First-principles data

* O vacancy with 2 H atoms added near the interface between amorphous SiO2 and β-Ga2O3(-201), 1.0 Å into β-Ga2O3 from interface 1: HISS (remark: one site in one model; a metastable level in HSE06; the passivant doesn't stay bonded at the defect; the defect moves or rebonds away from this site; a nearby site is lower; a lower state of another sort isn't counted; includes a wider rearrangement of the stack; its depth differs with its charge; the same calculation in HSE06 missed its lab check) (+4/+3) charge transition level above the VBM of β-Ga2O3 2.99 eV
* C on O's site near the interface of amorphous Al2O3 on β-Ga2O3(-201), 0.8 Å into β-Ga2O3 from interface 1: TASK (remark: one site in one model; a metastable level in HSE06; includes a wider rearrangement of the stack; the same calculation in HSE06 missed its lab check) (+5/+4) charge transition level above the VBM of β-Ga2O3 0.97 eV, (+4/+3) charge transition level above the VBM of β-Ga2O3 3.33 eV, (+3/+2) charge transition level above the VBM of β-Ga2O3 2.43 eV, (+2/+1) charge transition level above the VBM of β-Ga2O3 1.52 eV